Calculated properties

When Mg1 O3 Zn2 (space group Cmc21) (+1.5% isotropic strain within the (001) plane) is calculated with DFT (PBEsol) (remark: doubtful: the differences between the cells may be largely numerical noise or rounding), the effective mass of electrons is 0.23 m0.

When Cd1 Pb5 Te6 (space group C2/m) (+4.5% [010] uniaxial strain, lateral dimensions fixed) is calculated with HSEsol, the theoretical Eg is 1.06 eV.

When Si2 Ti1 V1 (space group Pmmm) is calculated with r2SCAN meta-GGA, the enthalpy of formation is -0.41 eV/atom.

We ran r2SCAN meta-GGA on Ge1 Sb1 Zr1 (space group P4/nmm) and found that its N(E) within ~0.2 eV of EF is 0.318 states/eV per atom.

When Ta2PdS6 (space group C2/m) (+3.38% shear strain between [010] and [001]) is calculated with PBE+D3(BJ), the N(E) within ~0.2 eV of EF is 0.138 states/eV per atom, the energy relative to the unstrained structure is 2.125 meV atom⁻¹ and the τ_shear is 1.075 GPa.

We ran HSE06@PBE on hexagonal BN (+3% isotropic strain within the (0001) plane) and found that its theoretical Eg is 4.58 eV. In experiments on unstrained BN (hexagonal, P63/mmc), the band gap is 5.9 eV.

When LiCd (space group Fd-3m) (on the lattice of LiAl) is calculated with DFT (PBE), the N(E) within ~0.2 eV of EF is 0.297 states/eV per atom and the avg. Fermi velocity vF is 11.03 10⁵ m/s.

We ran WC on Cl1 Na1 Si1 Sr2 (space group P4mm) and found that its N(E) within ~0.2 eV of EF is 0.282 states/eV per atom.